Calculated properties

[PBEsol] AlTaO4 (space group Cmmm): frequency of the lowest Γ-point optical mode (negative values denote imaginary frequencies) = 108.1 cm-1
[PBEsol] La3Y3Zn3AlGa2 (space group Imm2): E_f = -0.4 eV per atom
[PET-OMAD-S (machine-learned potential)] LuMoO4Br (space group P-1), -1.6% uniaxial strain along [001]: cell volume per atom = 17 Å³/atom
[PBEsol] Sn3Si5 (space group I-42m): cell volume per atom = 25 Å³/atom
[HSE06] ScZrSnC (space group P6_3mc): calculated Eg = 0.0 eV
[r2SCAN] RbLiMgCl4 (space group I4mm): cell volume per atom = 27 Å³/atom
[PBEsol] CaAg5 (space group P6/mmm): B0 = 84 GPa
[r2SCAN] La4IrIn3 (space group Pmm2): calculated density = 7.410 g/cm3, mean nearest-neighbor separation = 2.990 Å, cell parameter a = 4.580 Å, b-axis lattice constant = 4.705 Å, c-axis lattice parameter = 11.36 Å, ⟨d⟩ from the Ir site to its 9 NNs = 3.128 Å
[PET-OMat-S (machine-learned potential)] PbGe3Si2N8 (space group R-3m): frequency of the lowest Γ-point optical mode (negative values denote imaginary frequencies) = 86.03 cm-1, mean phonon thermal conductivity κph at a temperature of 300 K = 10.40 W/(m·K), κ_lat ⊥ c at room temperature = 8.678 W/(m·K), κph ∥ c at room temperature = 13.84 W/(m·K), lattice thermal conductivity (κxx + κyy + κzz)/3 at room temperature with one isotope per element = 10.64 W/(m·K)
[HSE06+D3(BJ)] NbF2Cl2 (space group P2/c), pressure: 4.5 GPa: frequency of the lowest Γ-point optical mode (negative values denote imaginary frequencies) = -135.5 cm-1
[PBEsol] Hf5Pt3 (space group P-4m2), in the Ti5Pt3 lattice: calculated Eg = 0.0 eV
[r2SCAN] ScMoN3 (space group Ama2): cell volume per atom = 13 Å³/atom
[r2SCAN+D3(BJ)] Ga3BN4 (space group P-43m): ΔE_mix vs. F-43m GaN and F-43m BN = 211.3 meV/atom
[PBEsol] Cu2HgGeTe3Se (space group Cm): cell volume per atom = 27 Å³/atom
[r2SCAN] Al5P2As2Sb (space group Imm2): cell volume per atom = 23 Å³/atom
[r2SCAN] Ba2AlTaO6 (space group Fm-3m), +0.5% uniaxial strain along [001]: frequency of the lowest Γ-point optical mode (negative values denote imaginary frequencies) = 139.5 cm-1, mean phonon thermal conductivity κph at a temperature of 300 K = 8.442 W/(m·K), κ_lat ⊥ c at room temperature = 8.551 W/(m·K), κph ∥ c at room temperature = 8.223 W/(m·K), lattice thermal conductivity (κxx + κyy + κzz)/3 at room temperature with one isotope per element = 8.475 W/(m·K)
[SevenNet-l3i5 (machine-learned potential)] Tl2PdHgI6 (space group C2/m): B0 = 7 GPa
[r2SCAN+D3(BJ)] Rh3P3I4Cl2 (space group Cm): cell volume per atom = 24 Å³/atom
[r2SCAN+rVV10] HfSnS2Se2 (space group C2/m): cell volume per atom = 25 Å³/atom
[MACE-MPA-0 (machine-learned potential)] Ba3SrSn2S8 (space group C2): B0 = 28 GPa
[r2SCAN] NiAs-type AlP (space group P6_3/mmc): cell parameter a = 3.597 Å, c-axis lattice parameter = 5.707 Å, calculated density = 3.010 g/cm3, mean nearest-neighbor separation = 2.520 Å, average distance from Al to its 6 nearest neighbors = 2.520 Å; vs measured: AlP (zincblende, F-43m): density 2.42 g/cm³ (298 K)
[HSE06] Cu2CdSiS2Te2 (space group C2), -2% [001] uniaxial strain: calculated Eg = 1.7 eV
[OFR2] AgCuAl6 (space group P4/mmm): near-Fermi-level density of states (DOS, window half-width ≈ 0.2 eV) = 0.357 states/eV per atom
[r2SCAN] MoRu2Ni (space group P-6m2), pressure: 3 GPa: near-Fermi-level density of states (DOS, window half-width ≈ 0.2 eV) = 1.249 states/eV per atom, mean Fermi velocity ⟨vF⟩ = 3.249 10⁵ m/s, orientationally averaged unscreened plasma frequency = 6.098 eV, free-carrier plasma energy in the ab plane = 6.396 eV, unscreened plasma frequency along c = 5.452 eV, product of resistivity and electron mean free path, averaged over directions = 5.753 10⁻¹⁶ Ω m²